{"compound": "CuAgSn4", "space_group": "C2/c, No. 15", "method": "r2SCAN", "states at the Fermi level [per eV per atom]": 0.39}
{"compound": "Sc2FeAl4Si2", "space_group": "I4/mmm, No. 139", "method": "r2SCAN", "states at the Fermi level [per eV per atom]": 0.39}
{"compound": "Sr2ZnAl2", "space_group": "Immm, No. 71", "method": "r2SCAN", "states at the Fermi level [per eV per atom]": 0.46}
{"compound": "YZn4", "space_group": "I4/mmm, No. 139", "method": "r2SCAN", "states at the Fermi level [per eV per atom]": 0.47}
{"compound": "Dy2Zn17", "space_group": "R-3m", "method": "r2SCAN", "states at the Fermi level [per eV per atom]": 0.21}
{"compound": "Cu3CrTe3S", "space_group": "R3m, No. 160", "method": "r2SCAN", "states at the Fermi level [per eV per atom]": 0.27}
{"compound": "Ba2Pt5P", "space_group": "I4mm", "method": "r2SCAN", "states at the Fermi level [per eV per atom]": 0.19}
{"compound": "Co2NbIn", "space_group": "Fm-3m", "method": "r2SCAN", "states at the Fermi level [per eV per atom]": 0.21}
{"compound": "Y8Cu2S", "space_group": "C2/m", "method": "r2SCAN", "states at the Fermi level [per eV per atom]": 0.74}
{"compound": "Ba5ScTi4O15", "space_group": "Cm, No. 8", "method": "r2SCAN", "states at the Fermi level [per eV per atom]": 0.28}
{"compound": "Sr3Ag2Sn2", "space_group": "Pbcm, No. 57", "method": "r2SCAN", "states at the Fermi level [per eV per atom]": 0.047}
{"compound": "LaCoB", "space_group": "P4/nmm", "method": "r²SCAN+rVV10", "states at the Fermi level [per eV per atom]": 0.51}
{"compound": "La6FeAs2", "space_group": "P-62m", "method": "r²SCAN+rVV10", "states at the Fermi level [per eV per atom]": 0.95}
{"compound": "BaSr8", "space_group": "I4/mmm, No. 139", "method": "r2SCAN", "states at the Fermi level [per eV per atom]": 0.78}
{"compound": "Ca2IrZn3Ga4", "space_group": "P-4m2", "method": "r2SCAN", "states at the Fermi level [per eV per atom]": 0.38}
{"compound": "La6NbO12", "space_group": "R-3", "method": "r2SCAN", "states at the Fermi level [per eV per atom]": 0.52}
{"compound": "Sc2HfCu", "space_group": "P4/mmm, No. 123", "method": "r2SCAN", "states at the Fermi level [per eV per atom]": 1.00}
{"compound": "Nb8Co2PdSb4", "space_group": "I-42m", "method": "r2SCAN", "states at the Fermi level [per eV per atom]": 0.72}
{"compound": "Zr6AlO", "space_group": "R-3, No. 148", "method": "r2SCAN", "states at the Fermi level [per eV per atom]": 0.87}
{"compound": "SrNi2", "space_group": "C2/m, No. 12", "method": "r2SCAN", "states at the Fermi level [per eV per atom]": 0.68}
{"compound": "ordered Hf0.5Ti0.5NbC2", "space_group": "P2/m, No. 10", "method": "r2SCAN", "states at the Fermi level [per eV per atom]": 0.31}
{"compound": "CaPdAl2", "space_group": "Cmcm", "method": "r2SCAN", "states at the Fermi level [per eV per atom]": 0.39}
{"compound": "Ta6NiAu", "space_group": "Pm-3, No. 200", "method": "r2SCAN", "states at the Fermi level [per eV per atom]": 1.42}
{"compound": "Ca2Pt3CuSi4", "space_group": "P-4m2, No. 115", "method": "r2SCAN", "states at the Fermi level [per eV per atom]": 0.39}
{"compound": "YMgRu", "space_group": "P21/c, No. 14", "method": "r2SCAN", "states at the Fermi level [per eV per atom]": 0.68}
{"compound": "Ag2Cl2F", "space_group": "Cc", "method": "r2SCAN", "states at the Fermi level [per eV per atom]": 0.53}
{"compound": "NiRh4Cu", "space_group": "P4/mmm", "method": "r2SCAN", "states at the Fermi level [per eV per atom]": 1.30}
{"compound": "ordered Mg1.5Zn0.5Ga", "space_group": "Ibam, No. 72", "method": "r2SCAN", "states at the Fermi level [per eV per atom]": 0.30}
{"compound": "Rh2Pt", "space_group": "Pnma", "method": "r2SCAN", "states at the Fermi level [per eV per atom]": 1.51}
{"compound": "SrPdGaGe2", "space_group": "I-4m2", "method": "r2SCAN", "states at the Fermi level [per eV per atom]": 0.27}
{"compound": "LiUPuSe4", "space_group": "Imma, No. 74", "method": "r²SCAN+rVV10", "states at the Fermi level [per eV per atom]": 0.14}
{"compound": "Ba4Ir3O10", "space_group": "P21/c", "method": "r2SCAN", "states at the Fermi level [per eV per atom]": 0.24}